First-principles data

| formula | symmetry | system | theory | remark | result |
|---|---|---|---|---|---|
| cubic scandium oxide | Ia-3, #206 | vacancy-vacancy pair (V_O–V_Sc), charge -3, on the Sc site with 6 O at 2.12 Å, atom: Sc with 5 O at 2.07 to 2.23 Å, 2.0 Å from the defect | PBEsol ΔSCF on r²SCAN geometries | such values missed their lab check, which had only other elements; less sure, as charge may have moved towards the hole | scandium 2p core-electron binding energy minus its value at the same site in the defect-free lattice -1.67 eV; Sc 2p BE shift referenced to the mean over Sc sites in the pristine host -1.69 eV |
| 2H-aluminum nitride | - | beryllium-scandium pair (Be_Al–Sc_Al), charge -1, atom: Sc with 5 N at 2.01 to 2.82 Å, part of the defect | PBEsol ΔSCF on r²SCAN geometries | such values missed their lab check, which had only other elements | Sc 2p BE shift referenced to the scandium-on-aluminum defect with charge 0 -0.58 eV |
| wurtzite gallium nitride | - | scandium-beryllium pair (Sc_Ga–Be_i), charge +2, atom: Sc with 4 N at 2.05 to 2.16 Å, part of the defect | HSE06 ΔSCF on r²SCAN geometries | such values missed their lab check, which had only other elements | Sc 2p BE shift referenced to the scandium-on-gallium defect with charge 0 1.14 eV |
| monoclinic hafnium oxide | P2_1/c, #14 | magnesium-scandium pair (Mg_Hf–Sc_Hf), charge -1, atom: Sc with 6 O at 2.07 to 2.25 Å, part of the defect | PBEsol ΔSCF on r²SCAN geometries | such values missed their lab check, which had only other elements | Sc 2p BE shift referenced to the scandium-on-hafnium defect with charge -1 0.07 eV |